DFT results

DFT-r2SCAN run on Cr2O6U (space group P-31m) finished: total magnetic moment per atom = 0.00 μB/atom
r²SCAN+rVV10 run on Dy2Se6Tb3 (space group C2/m) finished: rigidity modulus = 44 GPa, modulus of elasticity = 109 GPa
DFT-r2SCAN run on Fe5GaPt6 (123) surface (space group Immm) finished: γ_surf = 1.70 J m⁻²
DFT-r2SCAN run on CdLi4O3 (space group R-3m) finished: volume = 9.3 Å³ per atom
BEEF-vdW, on RPBE's structures run on Au2BaZn3 (001) surface (space group C2/m) finished: ΔE_OH* (BEEF-vdW) = -1.75 eV, ΔE_ads of Cl* (DFT, BEEF-vdW) = -2.70 eV, chlorine adsorption energy minus OH adsorption energy calculated with the BEEF-vdW functional = -0.96 eV
DFT-r2SCAN run on rhombohedral LaOF (space group R-3m) finished: rigidity modulus = 54 GPa, modulus of elasticity = 140 GPa
r²SCAN+rVV10 run on ordered ZnSe0.25S0.75 (100) surface (space group P-43m) finished: γ_surf = 0.86 J m⁻²
DFT-r2SCAN run on Al11Ti4Zn (space group P4/mmm) finished: volumetric mass density = 3.74 g/cm^3, energy relative to competing phases = 22 meV/atom, cohesive energy of the solid = 4.15 eV atom⁻¹, density of states at the Fermi energy = 0.44 per eV per atom
r²SCAN+rVV10 run on Ni8Zn (space group I4/mmm) finished: total magnetic moment per atom = 0.52 μB/atom
DFT-HSE06 run on LiTaWO6 (space group R3) finished: calculated minimum direct band gap = 4.24 eV
DFT-HSE06 run on Ag2CdSnTe4 (space group I-4) finished: calculated minimum direct band gap = 0.77 eV, calculated energy gap including spin-orbit interaction = 0.53 eV
the study of adsorption in HSE06 (starting from r²SCAN's structures) run on ordered Mg0.8Zn0.2O (31-2) surface (space group C2/m) finished: energy of hydrogen adsorption with the Heyd–Scuseria–Ernzerhof (HSE06) functional = 1.45 eV
DFT-HSE06 run on HfO3Sr (space group R-3) finished: volume = 14.8 Å³ per atom
DFT-HSE06 run on GdFeO3-type O3VY finished: volumetric mass density = 5.58 g/cm^3, energy relative to competing phases = -30 meV/atom
DFT-PBEsol run on PbPt5Si (space group P4/mmm), neutral platinum-site vacancy finished: change in total cell magnetization due to one vacancy = 0.00 μ_B
DFT-r2SCAN run on Al2CoMn (space group P4/mmm) finished: E_form of the lowest-energy stoichiometric antisite pair = 0.89 eV
DFT-r2SCAN run on ThSc2 (space group R-3m) finished: volumetric mass density = 6.58 g/cm^3, energy relative to competing phases = 31 meV/atom, cohesive energy of the solid = 4.63 eV atom⁻¹, density of states at the Fermi energy = 1.34 per eV per atom
DFT-r2SCAN run on ordered Cu2Hg0.125Cd0.875SiS4 (110) surface (space group Cm) finished: γ_surf = 0.32 J m⁻²
DFT-r2SCAN run on CaSi24Ta11 (space group C2) finished: calculated VBM–CBM gap = 0.00 eV
r²SCAN+rVV10 run on NaNbO3 (11-20) surface (space group R3c) finished: γ_surf = 1.30 J m⁻²
HSE06 with spin-orbit coupling run on YB3O6 (space group C2) finished: HSE06 direct–fundamental gap difference including SOC = 0.15 eV, spin–orbit lowering of the HSE06 gap Eg = 0.00 eV
DFT (LDA) run on GeHoSi (space group Cmcm) finished: volume = 19.1 Å³ per atom
a search for surface states (r²SCAN) run on ordered Ga0.5Al0.5As0.5P0.5 (space group R3m) (remark: may differ on a face or cut of like energy) finished: calculated band gap narrowing due to unoccupied surface states = 0.32 eV, calculated in-gap extent of occupied surface states above the bulk VBM = 0.00 eV, calculated total extent of surface states into the band gap = 0.32 eV
DFT-r2SCAN run on B2IrV2 (space group Pnnm) finished: formation energy per atom = -0.75 eV atom⁻¹